Simulation summary

Calculations on β-SeO2 (biaxially strained by -0.8% in the (001) plane) with GW (G0W0@r2SCAN) yield a calculated band gap of 5.77 eV.
With DFT (LDA), we obtain for ScInN2 (space group P4/nmm) a c33 of 346.5 GPa, a c44 of 140.5 GPa, a ν (Hill average) of 0.243, a polycrystalline longitudinal sound velocity of 7.529 km s⁻¹, a transverse wave speed cT in a polycrystalline solid of 4.384 km s⁻¹ and a θD from the mean sound velocity of 641.4 K.
Calculations on tetragonal Nb-Rh-Co compound NbRhCo2 (space group P4/mmm) with DFT (LDA) yield a volume of 12.2 A^3/atom.
Calculations on Cu2Ge (space group Fm-3m) with DFT (LDA) (remark: without LO-TO splitting) yield a top zone-centre optical mode of 238 1/cm.
Calculations on cubic Hf-Ru-Rh compound Hf2RuRh (space group Fm-3m) (in the Ti2RuRh lattice) with SG4 yield a density of states within about 0.2 eV of the Fermi energy of 0.610 states/eV per atom and a mean magnitude of the group velocity on the Fermi surface of 4.845 10⁵ m/s.
Calculations on SbO2At (space group Cmcm) (-1% biaxial strain in the (001) plane) with HSE06+D3(BJ) yield a calculated band gap of 0.00 eV.
Calculations on CuInSb (space group P3m1) (on the lattice of AuInSb) with DFT (r2SCAN) yield an average nearest-neighbor distance of 2.678 Å and an average distance from the Cu site to its 6 nearest neighbors of 2.718 Å.
Calculations on orthorhombic WNbCN (space group Pmn21) with HSEsol yield a density of states within about 0.2 eV of the Fermi energy of 0.064 states/eV per atom.
With DFT-PBEsol, we obtain for rhombohedral lanthanum rhodium germanide La2Rh3Ge (space group R-3m) a formation energy from the elements of -0.84 eV/atom.
Calculations on orthorhombic francium zinc telluride Fr2ZnTe2 (space group Ibam) with DFT-PBEsol (remark: doubtful) yield a directionally averaged hole effective mass (harmonic mean) of 0.940 mₑ.
Calculations on cubic Ni-Al-In compound Ni4Al3In5 (space group P-43m) with DFT-PBEsol yield a volume of 17.6 A^3/atom.
Calculations on monoclinic ClI (space group P21/c) with r2SCAN+D3(BJ) yield a mean first-shell distance at the I site of 2.392 Å.
With TPSSh, we obtain for monoclinic rubidium thallium tantalum oxide RbTl2TaO4 (space group Cm) a calculated min. direct gap of 4.056 eV.
With PET-OMat-S (machine-learned potential), we obtain for tetragonal titanium tantalum silicide TiTaSi (space group P4/nmm) (remark: doubtful: the cell is unstable against strain in DFT) a c11 of 177.0 GPa, a c12 of 182.3 GPa, a c13 of 82.68 GPa, a c33 of 316.3 GPa and a c44 of 58.99 GPa.
With hybrid DFT (HSE06), we obtain for AgCoS2 (space group R-3m) a calculated band gap of 1.27 eV.
Calculations on cubic Cu-Al compound Cu7Al (space group Fm-3m) (in the Rh7Al lattice) with SCAN yield a density of states within about 0.2 eV of the Fermi energy of 0.263 states/eV per atom.
With DD-PBE0+SOC, we obtain for orthorhombic barium lead lutetium oxide BaPbLu4O8 (space group Amm2) a calculated band gap of 4.48 eV.
Calculations on orthorhombic GeSi9C2 (space group Pmm2) (+0.8% [100] uniaxial strain) with rev-vdW-DF2 yield a calculated band gap of 0.00 eV.
Calculations on RbInO2 (space group R3m) with DFT-PBEsol yield an average electron effective mass of 0.28 mₑ.
With SevenNet-l3i5 (machine-learned potential), we obtain for tetragonal Mo-Pt-Co compound MoPt2Co (space group P4/mmm) a formation energy from the elements of -0.24 eV/atom.
Calculations on trigonal potassium thallium sulfide KTlS (space group P3m1) with RPA@r2SCAN yield a formation energy from the elements of -0.87 eV/atom.
Calculations on In4PBi2Sb (space group P-4m2) with MS-B86bl yield a formation energy from the elements of -0.03 eV/atom.
Calculations on tetragonal barium strontium nickel silicide BaSr3Ni4Si4 (space group I4mm) (at 4 gigapascals) with DFT-PBEsol yield a volume of 19.4 A^3/atom.
With HSE06+BSE, we obtain for monoclinic magnesium beryllium sulfide Mg2BeS3 (space group Cc) a refractive index n at 589 nm with electron-hole interaction of 2.361.